Simulation summary

alpha-quartz SiO2, Zr_Si–S_O center, net spin moment: 0 μB for charge 0, 1 μB for charge -1 | HISS (remark: such values missed their lab check) | vertical photoionization energy (electron release from charge -1): 2.50 eV | vertical emission energy if radiative (hole capture at charge -1): 6.47 eV | vertical photoionization energy (hole release from charge 0): 8.95 eV
polar orthorhombic HfO2 (Pca2_1, no. 29), In_Hf defect, net spin moment: 1 μB for charge -2, 0 μB for charge -3 | DFT (r2SCAN) (remark: one charge is never the lowest (negative U); the same atoms are lower as another defect; such energies were too low in their lab check) | vertical photoionization energy (electron release from charge -3): 1.87 eV | vertical emission energy if radiative (hole capture at charge -3): 3.07 eV